Calculated properties

Task: estimate the HSE06 on r2SCAN geometries result for a Zn atom (bonded to 5 O; to 6 O without the defect; 2.48 Å from the defect) at interstitial H (charge -1; as H on metal; nearest metals In at 1.9 Å, Zn at 1.9 Å, Zn at 2.5 Å, In at 3.2 Å and In at 3.3 Å) in amorphous InGaZnO4 cooled from the melt at 3 K/ps (remark: such values missed their lab check; a learned potential made the glass; usually not the lowest form at this charge; includes a lasting rearrangement of the glass; the sign means little, as η is near 1).
Answer: ⁶⁷Zn quadrupolar coupling constant C_Q -21.3 MHz